Calculations on a (1 1 1)-oriented surface of nickel monosilicide [Pnma] (outer planes as cut: Ni/Si/Ni/Si at depths of 0.0/0.7/1.0/1.1 Å, axes: 5.2 × 3.4 × 5.6 Å) with r2SCAN+rVV10//rev-vdW-DF2 (remark: not checked against measurements) yield a work function of 4.79 eV. Experimentally, NiSi (Pnma) has a work function of 4.84 eV (approximate value).
Calculations on a (10-11)-oriented surface of vanadium disilicide [P6222] (outer planes as cut: Si2/Si/VSi/V at depths of 0.0/0.6/1.1/1.7 Å) with optB88-vdW//rev-vdW-DF2 (remark: not checked against measurements) yield a work function of 5.14 eV. In the lab, VSi2 (P6222) shows a work function of 3.2 eV (298 K).
Calculations on a (1 1 1)-oriented surface of dinickel silicide [Pnma] (outer planes as cut: Ni/Ni/Ni/Ni at depths of 0.0/0.2/0.3/0.5 Å, axes: 5.0 × 3.7 × 7.0 Å) with rev-vdW-DF2 (remark: not checked against measurements) yield a work function of 4.99 eV. Experimentally, Ni2Si (Pnma) has a work function of 4.94 eV.
With optB88-vdW//rev-vdW-DF2, we obtain for a (0001)-oriented surface of tantalum disilicide [P6422] (remark: not checked against measurements) a work function of 4.45 eV. Experimentally, TaSi2 (P6222) has a work function of 4.71 eV (298 K).
With rev-vdW-DF2, we obtain for a (1 0 0)-oriented surface of tungsten disilicide [I4/mmm] (axes: 3.2 × 3.2 × 7.9 Å) (remark: not checked against measurements) a work function of 5.14 eV. In the lab, WSi2 (I4/mmm) shows a work function of 4.7 eV (approximate mid-value of reported values).
Calculations on a (3 1 0)-oriented surface of copper dialuminide [I4/mcm] (outer planes as cut: Cu2/Al/Al/Al at depths of 0.0/0.3/0.4/1.6 Å, axes: 6.0 × 6.0 × 4.9 Å) with rev-vdW-DF2 (remark: not checked against measurements) yield a work function of 4.37 eV.
With r2SCAN+rVV10, we obtain for Cu(100) surface alloy with 25 at.% Ni in the outermost layer (remark: the added element's arrangement is assumed) a work function of 4.73 eV.
Calculations on a (1 1 1)-oriented surface of Rh2Si [Pnma] (outer planes as cut: Rh/Rh/Si/Si at depths of 0.0/0.2/0.8/1.0 Å, axes: 5.5 × 3.9 × 7.4 Å) with r2SCAN+rVV10//rev-vdW-DF2 (remark: not checked against measurements) yield a work function of 4.43 eV.
Calculations on S/Ru(0001) at 0.25 ML coverage with PBEsol (remark: the added element's arrangement is assumed) yield a work function of 5.17 eV.
With optB88-vdW//rev-vdW-DF2, we obtain for a (10-12)-oriented surface of niobium disilicide [P6422] (outer planes as cut: Si2/Si/NbSi/Nb at depths of 0.0/0.5/0.9/1.3 Å) (remark: not checked against measurements) a work function of 4.98 eV. Experimentally, NbSi2 (P6222) has a work function of 4.2 eV.
With r2SCAN+rVV10//rev-vdW-DF2, we obtain for a (1 0 3)-oriented surface of niobium trialuminide [I4/mmm] (outer planes as cut: Al/Nb/Al/Al at depths of 0.0/0.6/1.2/1.7 Å, axes: 3.8 × 3.8 × 8.6 Å) (remark: not checked against measurements) a work function of 4.45 eV.
With optB88-vdW//rev-vdW-DF2, we obtain for a (2 1 0)-oriented surface of platinum dialuminide [Fm-3m] (outer planes as cut: Al2/Pt/Al2/Pt at depths of 0.0/0.7/1.3/2.0 Å) (remark: not checked against measurements) a work function of 4.43 eV.
With PBEsol, we obtain for Mo(110) surface alloy with 25 at.% Pd in the outermost layer (remark: the added element's arrangement is assumed) a work function of 4.67 eV.
Calculations on the (3 2 -1) surface of RuAl [Pm-3m] (unreconstructed, vicinal to (110)) with LDA on rescaled PBEsol geometries (remark: not checked against measurements) yield a work function of 4.87 eV.
With r2SCAN+rVV10//rev-vdW-DF2, we obtain for a (0 1 0)-oriented surface of scandium monosilicide [Cmcm] (outer planes as cut: Si/Si/Sc/Sc at depths of 0.0/1.6/2.2/4.4 Å, axes: 4.0 × 9.9 × 3.7 Å) (remark: not checked against measurements) a work function of 5.60 eV.
With r2SCAN+rVV10 on rescaled PBEsol geometries, we obtain for a (3 7 5)-oriented surface of cobalt disilicide (fluorite structure, unreconstructed, stoichiometric, vicinal to (111), terraces terminated by a complete Si-Co-Si trilayer, second most stable edge termination in PBEsol at mid-range chemical potentials, lowest-coordinated atom 5-fold Si) (remark: not checked against measurements) a work function of 5.01 eV.